Calculated properties

At the MACE-MPA-0 (machine-learned potential) level, cubic MgCr5S8 (F-43m, #216) shows an E_f of -0.76 eV atom⁻¹.